| Crystal | Space group | Method | Colour CIELAB (L*) | Colour CIELAB (a*) | Colour CIELAB (b*) | Colour CIELAB (C*) |
|---|---|---|---|---|---|---|
| Ag7Au3Sb | P3m1, #156 | r2SCAN | 86 | 2 | 9 | 9 |